BEEF-vdW predicts that lanthanum iridium oxide (LaIrO4) (#14) has a DOS within ~0.4 eV of E_F of 0.673 states/eV per atom.
r2SCAN+rVV10 predicts that a cadmium-on-manganese substitution in cesium manganese telluride (CsMnTe2) (#2) (1-in-8 replacement) (remark: doubtful: the moment doesn't fit the electron count, so bands are partly filled on this k-mesh) has a net spin magnetic moment per cell of 3.833 μ_B and a maximum local spin moment of 4.102 μ_B.
r2SCAN predicts that a (101) slab of sodium iron phosphide (NaFeP) (#129) (thickness t = 9.8 Å) has a work function φ of 3.78 eV.
PBEsol predicts that GaScSi2O7 (#5) has a static dielectric constant of 10.6.